Calculated properties

With r²SCAN on r²SCAN+rVV10 geometries, we obtain for a surface Cl atom (bonded to Si; level with the surface's top heavy atom; one of 4 alike) of α-cristobalite SiO2(101) with 4.9 Cl per nm² a ground-state Bader charge of Cl of -0.75 e and a Bader atomic charge q(Cl) in the core-hole final state, hole charge counted of 0.06 e.